First-principles data

Within r²SCAN with the gap of HSE06, with independent particles, Ag2CdSnSe3S (Cm) is found to have a 365 nm k value of the film of 0.54 and a film refractive index at 365 nm of 2.71. Within r²SCAN, with independent particles, SrZnSn (P63/mmc) is found to have a 365 nm k value of the film of 2.53 and a film refractive index at 365 nm of 2.47. LaAu9Zn3 (C2/m, #12) was studied in r²SCAN, with independent particles, where its 365 nm k value of the film equals 2.26 and its film refractive index at 365 nm equals 1.82. Within r²SCAN+rVV10, with independent particles, C40 vanadium disilicide (P6_422, #181) is found to have a 365 nm k value of the film of 1.79 and a film refractive index at 365 nm of 3.91. Within r²SCAN+rVV10, with independent particles, titanium diselenide (Fd-3m, #227) is found to have a 365 nm k value of the film of 1.75 and a film refractive index at 365 nm of 3.22. Y5Mo2O12 (C2/m, #12) was studied in r²SCAN with the gap of HSE06, with independent particles, where its 365 nm k value of the film equals 0.00 and its film refractive index at 365 nm equals 2.32. ThHfN2 (R-3m, #166) was studied in r²SCAN, with independent particles, where its 365 nm k value of the film equals 0.69 and its film refractive index at 365 nm equals 2.05. Pd4Ag3 (Immm) was studied in r²SCAN, with independent particles, where its 365 nm k value of the film equals 2.50 and its film refractive index at 365 nm equals 1.77. ordered Ba0.5Sr0.5MoO3 (P4/mmm, #123) was studied in r²SCAN, with independent particles, where its 365 nm k value of the film equals 0.08 and its film refractive index at 365 nm equals 1.87. HfS5 (Cmcm, #63) was studied in r²SCAN, with independent particles, where its 365 nm k value of the film equals 1.48 and its film refractive index at 365 nm equals 2.11. Within r²SCAN, with independent particles, Ti3AsN (Cmcm) is found to have a 365 nm k value of the film of 2.13 and a film refractive index at 365 nm of 2.15. Within r²SCAN with the gap of HSE06, with independent particles, Mg3Ni2O4(O2) (C2/m, #12) is found to have a 365 nm k value of the film of 0.00 and a film refractive index at 365 nm of 2.02.